Computed values

According to r²SCAN+rVV10, Al$_{2}$Se$_{3}$ (I4$_{1}$md) has a net moment of 0.00 μB per atom.

At the r²SCAN+rVV10 level, Ba2VBr6 (P21/c) (remark: the magnetic order is undecided) shows a net moment of 0.00 μB per atom.

At the DFT (r2SCAN) level, SrPbO$_{2}$ (P2$_{1}$/m) shows a net moment of 0.00 μB per atom.

According to r²SCAN+rVV10, CuSbS (Pnma) has a net moment of 0.00 μB per atom.

According to DFT (r2SCAN), Dy$_{3}$Pt$_{5}$Ga$_{6}$ (Pmmn) (remark: 4f moments left out) has a net moment of 0.00 μB per atom.

According to r²SCAN+rVV10, Sn$_{2}$TeS$_{2}$ (Ama2) has a net moment of 0.00 μB per atom.

According to hybrid DFT (HSE06), Mg$_{3}$SeS$_{2}$ (Cc) has a net moment of 0.00 μB per atom.

At the rev-vdW-DF2 level, Na$_{2}$ZrN$_{2}$ (P$\bar{3}$m1) shows a net moment of 0.00 μB per atom.

According to DFT (r2SCAN), Ag$_{3}$AuO$_{2}$ (R$\bar{3}$m) has a net moment of 0.00 μB per atom.

According to DFT (r2SCAN), Ti3GaC2 (P63/mmc) has a net moment of 0.00 μB per atom.

According to DFT (r2SCAN), Zn$_{4}$V$_{2}$O$_{9}$ (P2$_{1}$) has a net moment of 0.00 μB per atom.

At the DFT (r2SCAN) level, Ba$_{2}$In$_{2}$Bi$_{3}$ (Cmcm) shows a net moment of 0.00 μB per atom.

According to r²SCANh, HgCd$_{2}$Se$_{3}$ (Fdd2) has a net moment of 0.00 μB per atom.

According to hybrid DFT (HSE06), Ca5Bi3O (I4/mcm) has a net moment of 0.00 μB per atom.

According to DFT (r2SCAN), Hf$_{3}$MnCo$_{8}$ (R3m) has a net moment of 1.12 μB per atom.

According to r²SCAN+rVV10, Mg$_{3}$Nb$_{2}$O$_{8}$ (Cmce) has a net moment of 0.00 μB per atom.

At the rev-vdW-DF2 level, AuCN (P6mm) shows a net moment of 0.00 μB per atom.

According to HSE06+D3, Ag2GeTe2Se (Cmc21) has a net moment of 0.00 μB per atom.

According to hybrid DFT (HSE06), Li$_{5}$NbO$_{5}$ (C2/m) has a net moment of 0.00 μB per atom.

According to hybrid DFT (HSE06), ordered Mg$_{0.2}$Zn$_{0.8}$Te (P3m1) has a net moment of 0.00 μB per atom.

According to HSEsol, Sr2Ti3O8 (C2/m) has a net moment of 0.00 μB per atom.

At the r²SCAN+rVV10 level, La$_{2}$Si$_{3}$O$_{9}$ (P6$_{3}$/m) shows a net moment of 0.00 μB per atom.

At the DFT (r2SCAN) level, BiIrTe (P213) shows a net moment of 0.00 μB per atom.

At the DFT (r2SCAN) level, BaAl$_{2}$O(BO$_{3}$)$_{2}$ (R32) shows a net moment of 0.00 μB per atom.